Simulation summary

SiP2O6F2 [P-3], -1.5% biaxial strain in the (0001) plane / PBE0 / calculated band gap: 9.41 eV
Hg3PbS2Se2 [Cmm2] / MS2 / E_f: -0.16 eV/atom
Zr2Sn3Se10 [C2/m], -1.6% uniaxial strain along [010] / r2SCAN+D3(BJ) / cell parameter a: 14.13 Å / lattice constant b: 3.744 Å / c-axis lattice parameter: 14.74 Å / volumetric mass density: 5.663 g/cm3 / mean nearest-neighbor separation: 2.670 Å / distance from zirconium to the closest atom in its first coordination shell: 2.645 Å
Sc3C2 [R-3m] / DFT-LDA (remark: doubtful: it includes the strain energy of another functional's geometry) / E_f: -0.47 eV/atom